Computed values

WMo3S2Te6 (Cm), neutral Te vacancy (site 1 of 6), 24-atom cell; r2SCAN+rVV10; calculated E<sub>gap</sub> (HOMO-LUMO): 0.000 eV
AlAs₄GaIn₂ (No. 115); WC; calculated E<sub>gap</sub> (HOMO-LUMO): 0.169 eV
CrF<sub>5</sub> (Pbcm), O incorporated on the F sublattice (site 3 of 4), 1/20 substitution; B1WC; calculated E<sub>gap</sub> (HOMO-LUMO): 2.337 eV; total spin magnetic moment of the cell: 3 μB; maximum local spin moment: 0.984 μB
TiGeSe<sub>6</sub> (P-1), vanadium incorporated on the Ti sublattice, 1/4 substitution; DFT-LDA; calculated E<sub>gap</sub> (HOMO-LUMO): 0.000 eV
WSrO<sub>4</sub> (C2/c), Rh incorporated on the W sublattice, 1/4 substitution; PBE0-1/3; calculated E<sub>gap</sub> (HOMO-LUMO): 3.282 eV; total spin magnetic moment of the cell: 1 μB; maximum local spin moment: 0.420 μB
Ga<sub>3</sub>In<sub>5</sub>Te<sub>3</sub>Se<sub>5</sub> (P1), neutral Te vacancy defect (site 3 of 3), periodic cell with 32 atoms; rVV10; calculated E<sub>gap</sub> (HOMO-LUMO): 0.112 eV
CdCaK<sub>2</sub>Sb<sub>2</sub> (P-4m2), Bi incorporated on the Cd sublattice, 1/4 substitution; vdW-DF-cx (remark: doubtful: the moment doesn't fit the electron count, so bands are partly filled on this k-mesh); calculated E<sub>gap</sub> (HOMO-LUMO): 0.000 eV
epsilon-InSe (P-6m2), Pb incorporated on the Se sublattice (site 1 of 2), dopant: Pb, 6.25%; HSE; calculated E<sub>gap</sub> (HOMO-LUMO): 0.000 eV
Nb<sub>4</sub>Ta<sub>2</sub>As<sub>3</sub>P<sub>3</sub> (C2); rev-vdW-DF2; calculated E<sub>gap</sub> (HOMO-LUMO): 0.000 eV
scheelite-type BaWO4 (I41/a), Cu substituting for W, 12.5% Cu; DD-RSH-CAM; calculated E<sub>gap</sub> (HOMO-LUMO): 5.345 eV; total spin magnetic moment of the cell: 5 μB; maximum local spin moment: 0.989 μB
In<sub>2</sub>B<sub>2</sub>PAs<sub>3</sub> (Cm); r²SCAN; calculated E<sub>gap</sub> (HOMO-LUMO): 0.051 eV
TaNb2P3 (Cm); HSE; calculated E<sub>gap</sub> (HOMO-LUMO): 0.000 eV
Hg<sub>5</sub>S<sub>3</sub>Se<sub>2</sub> (C2), Cl incorporated on the S sublattice (site 2 of 2), dopant: Cl, 11.1%; HSE; calculated E<sub>gap</sub> (HOMO-LUMO): 0.000 eV
chalcopyrite-type SnZnSb<sub>2</sub>, Na incorporated on the Zn sublattice, 1/8 substitution; r²SCAN; calculated E<sub>gap</sub> (HOMO-LUMO): 0.000 eV
VZnO<sub>3</sub> (Cmcm), Cl incorporated on the O sublattice (4-fold site), 1/18 substitution; AM05+U; calculated E<sub>gap</sub> (HOMO-LUMO): 0.026 eV
RhNiF<sub>6</sub> (R-3), Mg incorporated on the Ni sublattice, 1/4 substitution; HSE; calculated E<sub>gap</sub> (HOMO-LUMO): 1.952 eV; total spin magnetic moment of the cell: 10 μB; maximum local spin moment: 1.798 μB
PdSc<sub>2</sub> (Fd-3m), La incorporated on the Sc sublattice (14-fold site), 1/16 substitution; HSE; calculated E<sub>gap</sub> (HOMO-LUMO): 0.000 eV
Ag2Te2Se (P-1), neutral Te vacancy (3-fold site), 30-atom cell; HSE; calculated E<sub>gap</sub> (HOMO-LUMO): 0.000 eV
MgBa<sub>2</sub>O<sub>3</sub> (C2/c), As incorporated on the O sublattice (site 1 of 4), 1/12 substitution; RS-DDH; calculated E<sub>gap</sub> (HOMO-LUMO): 0.000 eV
VSc<sub>2</sub>O<sub>5</sub> (I-4), Ta incorporated on the vanadium sublattice (4-fold site), 1/5 substitution; HSE12; calculated E<sub>gap</sub> (HOMO-LUMO): 0.668 eV; total spin magnetic moment of the cell: 5 μB; maximum local spin moment: 1.028 μB
CdAg<sub>2</sub>GeSe<sub>3</sub>Te (Cm); r2SCAN+SOC; calculated E<sub>gap</sub> (HOMO-LUMO): 0.126 eV
β-MoSi2 (P6222), Al substituting for Mo, 1 in 9; HSE; calculated E<sub>gap</sub> (HOMO-LUMO): 0.000 eV
In4As3Sb (P-4m2), neutral Sb vacancy, 32-atom cell; DFT-LDA; calculated E<sub>gap</sub> (HOMO-LUMO): 0.000 eV
Ge (P43212), Ta substituting for Ge (site 2 of 2), 8.33% Ta; DFT-LDA; calculated E<sub>gap</sub> (HOMO-LUMO): 0.000 eV